Calculated properties

compound  symmetry  system  method  result
W12GaIn11O48  Cmmm  -  r2SCAN+U  cell volume per atom 12.0 Å³/atom
ZnMn7N2  P4/mmm  -  r2SCAN+rVV10  specific surface energy of the easiest face in its most favourable termination 1.41 J m⁻²; Φ (lowest-energy face, lowest-energy termination) 3.73 eV
ZrIn2Se3  P2_1/m  -  HSE06 hybrid DFT  calculated smallest direct band-gap energy E_g,dir 0.47 eV; calculated band-gap energy (incl. SOC) 0.35 eV
MgTaRh2  P4/mmm  (103) surface  r2SCAN meta-GGA  work function Φ 4.14 eV